Computed values

With HSE06, we obtain for a carbon-on-nitrogen substitution in h-boron nitride in P6₃/mmc (at the measured lattice, charge 0, spin 1/2, about D3h symmetry, nucleus: B with 3 N at 1.45 Å, 3.32 Å from the atom with the most spin, mean of 2 alike) (remark: in a test radical the isotropic part was over 25% off the all-electron value) an A(¹¹B) principal value (smallest in magnitude) of -0.27 MHz, a ¹¹B principal hyperfine component A_2 (intermediate in magnitude) of -0.27 MHz, a principal ¹¹B hyperfine coupling constant with the largest absolute value of 1.45 MHz and a core-polarization contribution to the ¹¹B isotropic hyperfine coupling constant of 0.10 MHz.